Computed values

crystal & symmetry & method & lattice parameter a [Å] & c [Å] \\
\hline
Hf4IrAu & P4/mmm & r²SCAN & 3.240 & 11.16 \\